We ran r²SCAN+rVV10 on PbSn$_3$O$_8$ [Immm] and found that its density is 7.68 g/cm³, its energy above competing phases is 12 meV/atom and its cohesive energy is 4.73 eV/atom.

We ran r²SCAN+rVV10 on Ca$_2$TiNbO$_6$ [P2$_1$/c] (remark: the magnetic order is undecided) and found that its magnetic moment is 0.0 μB/atom.

We ran HSE on Ag$_4$ZnP$_{12}$ [P2$_1$] (temperature: 300) and found that its lattice thermal conductivity along c at 300 K by the Boltzmann equation in HSE06 is 1.45 W/(m K).

When Mn$_3$GeO$_8$ [Cmmm] (temperature: 300) is calculated with r²SCAN (remark: without scattering by spins), the lattice thermal conductivity in its best direction at 300 K by the Boltzmann equation in r2SCAN is 57.97 W/(m K), the mean lattice thermal conductivity with one isotope of each element at 300 K by the Boltzmann equation in r2SCAN is 44.33 W/(m K), the lattice thermal conductivity along a at 300 K by the Boltzmann equation in r2SCAN is 34.52 W/(m K), the lattice thermal conductivity along b at 300 K by the Boltzmann equation in r2SCAN is 37.70 W/(m K) and the lattice thermal conductivity along c at 300 K by the Boltzmann equation in r2SCAN is 57.97 W/(m K).